{"compound": "OH/H-terminated Ge(100)-(2×1), one OH and one H per dimer with the OH all on one side of the row, with 1.6 OH per nm² replaced by F", "system": "reaction OH(surface) + HF(g) → F(surface) + H2O(g), 1.28 nm^2 surface supercell", "method": "RPBE//r2SCAN+rVV10", "remark": "r2SCAN+rVV10 missed its lab check on metals", "mean reaction energy (from zero up to this coverage) [eV]": -0.32, "mean reaction energy (from 0.8 per nm² up to this coverage) [eV]": -0.31}
{"compound": "Si–Ge oxidation by H₂O₂(aq) in SiGe modeled as the SiH₂(GeH₃)-GeH₃ cluster", "system": "extra explicit H2O: 2, etchant: 1 mol/L, reaction type: multistep oxidation", "method": "r2SCAN-D4/SMD//B3LYP-D4", "remark": "this method missed its lab check; the change with temperature is unreliable; ωB97M-V's barriers for Ge and SiGe are far above those from measured etch rates", "log10 of the Eyring rate per bond in s⁻¹ (80 °C, 1 mol/L of etchant)": -3.5}
{"compound": "β-ZrF4(100) with one added ZrF4 unit", "system": "ligand transfer F* + NbCl5 → Cl* + NbFCl4, which hands Cl to the added Zr atom (originally bonded to 6 F), 1.54 nm² cell", "method": "r2SCAN+rVV10", "remark": "this method missed its lab check on barriers; a higher saddle may lie on the way; a lower path may exist", "activation barrier (from the adsorbed state) [eV]": 0.44, "transition-state energy (relative to the separated reactants) [eV]": -0.72, "reverse barrier (from the adsorbed products) [eV]": 0.47, "overall barrier (largest rise from any state to a later one, desorption included) [eV]": 1.22}
{"compound": "regular N atom (as a self-trapping site) near the interface of SiO2 on Si3N4", "system": "3-coordinated site (all Si) in amorphous Si₃N₄, 3.1 Å away from interface 1", "method": "r2SCAN", "remark": "one site in one model; the glass itself may hold the carrier; the same calculation in HSE06 missed its lab check", "transition level above valence band of amorphous Si3N4 (0/-1) [eV]": 2.61, "transition level above valence band of amorphous Si3N4 (-1/-2) [eV]": 3.28}
{"compound": "CH2OH adsorbed on Mo(321) precovered with 1.2 C6H6 per nm²", "system": "1.67 nm² cell", "method": "r2SCAN+rVV10//rev-vdW-DF2", "remark": "the same calculation in rev-vdW-DF2 missed its lab check on clean surfaces", "formation energy (against CH4(g), H2O(g) and H2(g)) [eV]": 0.34}
{"compound": "anatase TiO2", "space_group": "I41/amd", "system": "Ni on Ti's site, charge -1, spin 1/2, about D2d symmetry, nucleus: Ni with 6 O at 1.85 to 1.99 Å, part of the defect and with the most spin", "method": "HSE06", "remark": "transition-metal guests' couplings missed their lab check; much of the isotropic part may be the PAW potential's error; the orbital term is left out, and may be large", "principal ⁶¹Ni hyperfine value (smallest in size) [MHz]": -0.54, "principal ⁶¹Ni hyperfine value (middle in size) [MHz]": -0.54, "principal ⁶¹Ni hyperfine value (largest in size) [MHz]": 230, "core-polarization part of the isotropic ⁶¹Ni hyperfine coupling [MHz]": 93.5}
{"compound": "Si0.5Ge0.5(100)-(2×1), with one Cl on each dimer atom", "system": "etch step Cl2(g) → Cl (held as an anion, near the surface but with no covalent bond to it) + Cl (on a further Ge and a further Si), with the surface's Ge-Si parted (the first reaction of Cl2 near the Si-Ge back bond of (*Ge)2(*GeCl)SiCl), near the site: one Ge that starts bonded to Si at 2.38, Ge at 2.44, Ge at 2.44 and Ge at 2.45 Å, 1.22 nm² cell", "method": "RPBE//r2SCAN+rVV10", "remark": "r2SCAN+rVV10 missed its lab check on barriers; another bond may react more easily; one random arrangement of the alloy", "activation barrier (from the adsorbed state) [eV]": 1.04, "transition-state energy (relative to the separated reactants) [eV]": 1.13, "reverse barrier [eV]": 0.43, "overall barrier (largest rise from any state to a later one) [eV]": 1.13}
{"compound": "amorphous gallium zinc oxide with an atomic Ga:Zn ratio of 1:2", "system": "Zn atom (bonded to 3 O; to 4 O without the defect; 2.55 Å from the defect) at an O vacancy holding one H (charge +1; as H on metal; the missing O was bonded to 1 Ga and 3 Zn; nearest metals Ga at 1.9 Å, Zn at 2.0 Å, Zn at 2.5 Å, Zn at 2.6 Å and Zn at 3.5 Å)", "method": "r2SCAN", "remark": "not checked against measurements; a learned potential made the glass; without the cell's charged background, about 0.2 eV higher per unit of positive charge; with the core hole its sign may differ", "initial-state Zn 1s binding-energy shift (relative to its element's mean in the defect-free film) [eV]": 0.60, "initial-state Zn 1s binding-energy shift (relative to the same atom without the defect) [eV]": 0.36}
{"compound": "Ru substituting for Mo at the coincidence interface of tetragonal MoSi2(110) with Ti-terminated TiN(111)", "system": "one solute atom per 0.71 nm², matched at 4:9 surface cells, rotated by 0.1°, TiN strained by 0.9% and 0.6%", "method": "RPBE", "remark": "the same calculation in r2SCAN missed its lab check; an idealized interface, with no sites tried inside the TiN; the conductor would break within itself first", "Rice-Wang change in the work of separation per solute atom (negative if embrittling) (solute on the MoSi2 fracture surface) [eV]": -0.72}
{"compound": "cobalt thermal ALD on the Co(0001) surface by alternating CoH(PF₃)₄ and HCHO pulses", "system": "doses: 10 Pa for 2 s then 100 Pa for 10 s, with 5 s purges", "method": "a mean-field microkinetic model on rev-vdW-DF2 (worse than guessing on published processes)", "remark": "this model missed its lab check; may miss an oxide, with no Hubbard U; saturation is unsure, as dense layers rebuild the surface; no growth of Co, with solid C favoured; that may be false, as this functional puts deposition too far uphill", "net Co growth per cycle (100 °C) [atoms/nm²]": 0.00, "net Co growth per cycle (200 °C) [atoms/nm²]": 0.00}
{"compound": "bare (010) surface of β-Ga₂O₃", "system": "etch step *Ga + *OH + HF(g) → *Ga-F + H2O(g) (HF turning OH into H2O; once the site has reacted with 1 HF), supercell cross-section 1.37 nm²", "method": "RPBE//r2SCAN+rVV10", "remark": "not checked against measurements; includes a rearrangement after desorption; the surface is metastable, as it has a lower form", "desorption energy of the gaseous product [eV]": 0.97}
{"compound": "SiC", "space_group": "P63mc", "system": "B on Si's site at the C core of the Frank partial of vacancy type, 4H polytype, Burgers vector 1/4[0001], line along ⟨11-20⟩, fault plane (0001), lowest core structure found, one defect per 12.3 Å of line", "method": "r2SCAN", "remark": "this method missed its lab check in Si", "binding energy to the dislocation (positive if they attract, Fermi level 0.57 eV above the valence band) [eV]": 2.83, "binding energy to the dislocation (positive if they attract, Fermi level 1.74 eV above the valence band) [eV]": 1.10}
{"compound": "amorphous indium gallium oxide with an atomic In:Ga ratio of 2:1", "system": "In atom (bonded to 5 O; 2.62 Å from the defect) at interstitial H (charge +1; as a hydroxyl; nearest metals In at 2.6 Å, Ga at 2.6 Å, In at 2.7 Å, In at 2.8 Å and In at 3.5 Å)", "method": "HSE06 on r2SCAN geometries", "remark": "such values missed their lab check, which had only other elements; a learned potential made the glass", "quadrupole coupling C_Q of ¹¹⁵In [MHz]": 321}
{"compound": "amorphous indium gallium zinc oxide with an atomic ratio of In:Ga:Zn = 3:1:1", "system": "O atom (bonded to 1 In and 2 Ga; 3.33 Å from the defect) at an O vacancy holding one H (charge -1; as H on metal; the missing O was bonded to 3 In and 1 Ga; nearest metals Ga at 1.6 Å, In at 1.8 Å, In at 2.3 Å, In at 2.7 Å and In at 3.4 Å)", "method": "r2SCAN", "remark": "not checked against measurements; a learned potential made the glass; metals trap two of the electrons, and in HSE06 such forms are almost never as stable as charge +1; without the cell's charged background, about 0.2 eV higher per unit of positive charge; with the core hole its sign may differ", "initial-state O 1s binding-energy shift (relative to its element's mean in the defect-free film) [eV]": 0.14, "initial-state O 1s binding-energy shift (relative to the same atom without the defect) [eV]": -0.06}
{"compound": "wurtzite AlN", "space_group": "P6₃mc", "system": "defect pair of yttrium replacing aluminum and a hydrogen interstitial, charge 0, spin 1/2, about Cs symmetry, nucleus: N with 4 Al at 1.89 to 1.93 Å and 1 H at 2.04 Å, 2.04 Å from the atom with the most spin, mean of 2 alike", "method": "HSE06", "remark": "this charge is never the stable one", "net p spin on the atom (in its PAW sphere) [electrons]": 0.060}
{"compound": "wurtzite GaN", "space_group": "P63mc", "system": "Mn on Ga's site next to interstitial N, charge +1, spin 2, about Cs symmetry, nucleus: Ga with 4 N at 1.93 to 1.96 Å, 3.22 Å from the atom with the most spin, mean of 2 alike", "method": "DD-PBE0 on HSE06 geometries", "remark": "a state with opposed spins is lower; not HSE06's ground state; the isotropic part lacks core polarization", "isotropic ⁶⁹Ga hyperfine coupling a [MHz]": 16.9, "axial ⁶⁹Ga hyperfine coupling b (A∥ = a + 2b) [MHz]": 1.18}
{"compound": "WC", "space_group": "P-6m2", "system": "WC-type structure, in tension along [0001], other stresses relaxed", "method": "r2SCAN", "remark": "past the first instability in r2SCAN", "transverse strain (along [2-1-10], at 30% tensile strain) [%]": -4.3, "transverse strain (along [2-1-10], at 32.5% tensile strain) [%]": -4.7, "transverse strain (along [2-1-10], at 35% tensile strain) [%]": -5.1}
{"compound": "a-TiSi₂O₆", "system": "one CO2 molecule, lowest-energy interstitial site of one cell, centre 3.13 Å from the nearest pristine host atom, shortest contact with the host O···Ti 2.54 Å", "method": "r2SCAN+rVV10", "remark": "not checked against measurements; a learned potential made the glass; for the intact gas, which may also react with the glass", "solution energy (from the free gas, negative if bound) [eV]": -0.62, "zero-point correction to the solution energy [eV]": 0.03}
{"compound": "2-atom Al cluster on the β-Si₃N₄(101̄0) surface with NH₂ and NH groups at 4.5 and 4.5 per nm², respectively", "system": "lowest-energy structure found, unreacted with the surface", "method": "HSE06+D3(BJ)//r2SCAN+rVV10", "remark": "the same calculation in r2SCAN+rVV10 missed its lab check", "binding energy per atom against free atoms (positive if bound) [eV]": 1.87}
{"compound": "hydroxylated α-cristobalite SiO₂(101) (single silanols, 4.9 OH/nm²)", "system": "band of the rock of CH3 bonded to N (mixed with the antisymmetric deformation of CH3 bonded to N; Si-N stretch of N bonded to two C and Si; the highest in wavenumber of 4 such; one mode per cell) at the reacting site after the step O-SiMe3* + SiH(NMe2)3 → O-SiH(NMe2)2* + SiMe3(NMe2) (earlier: SiMe3(NMe2) binds at O-H and loses NMe2 as HNMe2), supercell cross-section 1.6 nm²", "method": "r2SCAN+rVV10", "remark": "not checked against measurements; the product may have lower forms", "infrared intensity (per cell, field normal to the surface) [km/mol]": 9.0}
{"compound": "HfZrO4", "space_group": "Pc", "system": "interstitial N, net spin 1 μB at charge -2 and 0 μB at charge -3", "method": "r2SCAN + one-dimensional multiphonon theory with HSE06 coupling", "remark": "one charge is never the lowest (negative U); the same atoms are lower as another defect; such values missed their lab check badly, and real capture can be far faster", "direct multiphonon capture cross-section at 300 K (electron capture at charge -2) [cm²]": 1.4e-20}
{"compound": "amorphous indium gallium zinc oxide with an atomic ratio of In:Ga:Zn = 1:1:2", "system": "O atom (bonded to 2 Ga and 1 Zn; 3.90 Å from the defect) at an O vacancy holding one H (charge -1; as H on metal; the missing O was bonded to 1 In, 1 Ga and 2 Zn; nearest metals In at 1.6 Å, Ga at 1.6 Å, Zn at 2.5 Å, Ga at 2.9 Å and Zn at 2.9 Å)", "method": "LAK on r2SCAN geometries", "remark": "such values missed their lab check; a learned potential made the glass; metals trap two of the electrons, and in HSE06 such forms are almost never as stable as charge +1", "quadrupole coupling C_Q of ¹⁷O [MHz]": 4.93}
{"compound": "the gas-phase abstraction Rh(EtCp)(chd) + Br → Rh(cyclo[CH2CHCHCHCHCH])(EtCp) + HBr", "system": "chd: 1,3-cyclohexadiene", "method": "ωB97X-D3(BJ)", "reaction entropy at 298 K and 1 bar [J/(mol K)]": 35.5, "zero-point contribution to the reaction enthalpy [kJ/mol]": -19.2}
{"compound": "substitutional Mo on the N site (Mo_N) in freestanding monolayer h-BN", "method": "HSE06", "remark": "depends on the cell's size; a lower bound, as the guest's own compounds aren't counted; not checked against measurements", "formation energy when neutral (B-rich, with Mo from bcc Mo) [eV]": 7.27, "formation energy when neutral (N-rich, with Mo from bcc Mo) [eV]": 9.94}
{"compound": "vacancy-compensated La-doped HfO₂ (monoclinic, P21/c) with 6.25% La on cation sites and 1.56% vacancies on O sites", "system": "in-plane cell vectors of the polar phase's (001) plane scaled by 0% biaxial strain, own orientation of lowest energy, one special quasi-random Hf₃₀La₂O₆₃ cell", "method": "r2SCAN+rVV10", "remark": "not checked against measurements", "shortest edge of the pseudocubic cell [Å]": 5.043, "middle edge of the pseudocubic cell [Å]": 5.261, "longest edge of the pseudocubic cell [Å]": 5.263}
{"compound": "argutite (GeO₂)", "system": "copper replacing germanium, charge 0, spin 3/2, about Cs symmetry, nucleus: O with 3 Ge at 1.87 to 1.93 Å, 4.44 Å from the atom with the most spin, mean of 2 alike", "method": "r2SCAN on HSE06 geometries", "quadrupole coupling eQVzz/h of ¹⁷O [MHz]": 7.26, "net spin on the atom (in its Voronoi cell) [electrons]": 0.036}
{"compound": "unpassivated Ru(0001) surface", "system": "reaction CCTBA → CO* + C11H10Co2O5* (dissociative adsorption), periodic surface cell, 1.01 nm²", "method": "RPBE//r2SCAN+rVV10", "remark": "not checked against measurements", "adsorption energy before reaction (negative if bound) [eV]": 0.82, "reaction energy (from the separated reactants to the product) [eV]": -0.18, "reaction energy (from the separated reactants to the product, at the best site found) [eV]": -2.02}
{"compound": "bare bixbyite Y₂O₃(111) surface", "system": "reaction Y* + 3 Hacnac(g) → Y vacancy holding 3 H + Y(acnac)3(g) (acnac = 4-iminopent-2-en-2-olate) at a top Y atom (originally bonded to 5 O), 1.94 nm^2 surface supercell", "method": "ωB97M-V//r2SCAN+rVV10", "remark": "r2SCAN+rVV10 missed its lab check on which materials etch", "overall reaction energy per atom removed [eV]": -0.65}
{"compound": "the reaction ZrF4* + H* → ZrF3* + HF* on Al-terminated D023-ZrAl3(110)", "method": "optB88-vdW//rev-vdW-DF2", "remark": "this method puts whole depositions too far uphill", "reaction energy (each species adsorbed separately) [eV]": 2.72}
{"compound": "single In adatom on a freestanding 1T-ZrS₂ monolayer", "method": "rev-vdW-DF2", "remark": "depends on the cell's size; not checked against measurements", "formation energy when neutral (from solid In) [eV]": -0.14}
{"compound": "HfO₂", "space_group": "P4₂/nmc", "system": "indium replacing hafnium", "method": "HSE06", "displacement of the In atom from the lattice site (charge +1) [Å]": 0.14}
{"compound": "IrAl", "space_group": "Pm3̄m", "system": "zirconium diffusion by exchange with a vacancy, on the Al sublattice, in a pair with one Al vacancy", "method": "r2SCAN", "remark": "not checked against measurements; the ideal crystal is unstable in this method; activation energies built on it missed their lab check", "migration barrier (in all three dimensions) [eV]": 3.23, "top of the highest hop in which the guest moves (above the lowest guest-vacancy pair) [eV]": 3.23}